{"compound": "Al1 Co4 W1", "space_group": "P-3m1, trigonal", "system": "(10-10) surface, 4.0 Å film", "method": "r2SCAN+rVV10", "surface formation energy [J m⁻²]": 2.74}
{"compound": "orthorhombic LuGaO3", "system": "(100) surface, 11.0 Å film", "method": "HISS", "remark": "doubtful: it includes the strain energy of another functional's geometry", "surface formation energy [J m⁻²]": 1.48}
{"compound": "Ni2 Si2 Yb1", "space_group": "I4/mmm, tetragonal", "system": "(100) surface, 3.9 Å film", "method": "DFT-HSE06", "remark": "doubtful: it includes the strain energy of another functional's geometry", "surface formation energy [J m⁻²]": 1.48}
{"compound": "platinum monoboride", "space_group": "I4/mmm, tetragonal", "system": "(100) surface, 5.7 Å film", "method": "r2SCAN+D3(BJ)-ATM+SOC", "surface formation energy [J m⁻²]": 2.30}
{"compound": "Nb8 Ni1", "space_group": "I4/mmm, tetragonal", "system": "(110) surface, 6.8 Å film", "method": "PET-OMat-S (machine-learned potential)", "surface formation energy [J m⁻²]": 2.25}
{"compound": "Mo2Co3Si4", "space_group": "Imm2", "system": "(010) surface, 11.6 Å film", "method": "DFT-r2SCAN", "surface formation energy [J m⁻²]": 2.41}
{"compound": "WPd3", "space_group": "I4/mmm", "system": "(100) surface, 5.8 Å film", "method": "DFT-HSE06", "remark": "doubtful: it includes the strain energy of another functional's geometry", "surface formation energy [J m⁻²]": 2.25}
{"compound": "C2 Ga2 Mo3 Ti1", "space_group": "P3m1, trigonal", "system": "(11-20) surface, 6.1 Å film", "method": "DFT (LDA)", "remark": "doubtful: it includes the strain energy of another functional's geometry", "surface formation energy [J m⁻²]": 2.86}
{"compound": "InGa3P3Sb", "space_group": "P3m1", "system": "(11-20) surface, 10.1 Å film", "method": "DFT-HSE06", "remark": "doubtful: it includes the strain energy of another functional's geometry", "surface formation energy [J m⁻²]": 0.49}
{"compound": "Al2 Ga1 N3", "space_group": "C2/m, monoclinic", "system": "(100) surface, 18.5 Å film", "method": "DFT-PBEsol", "surface formation energy [J m⁻²]": 1.28}
{"compound": "Br6 K3 La1", "space_group": "R-3, rhombohedral", "system": "(11-20) surface, 16.5 Å film", "method": "rev-vdW-DF2", "remark": "doubtful: it includes the strain energy of another functional's geometry", "surface formation energy [J m⁻²]": 0.26}
{"compound": "In1 Ir1 Y2", "space_group": "P4/mmm, tetragonal", "system": "(110) surface, 12.1 Å film", "method": "HISS", "remark": "doubtful: it includes the strain energy of another functional's geometry", "surface formation energy [J m⁻²]": 1.05}